First-principles data

WC gives In₃YN₄ (Pm-3m) (remark: doubtful: it includes the strain energy of another functional's geometry) a mixing energy relative to YN and InN in the Fm-3m structure of 34.80 meV atom⁻¹.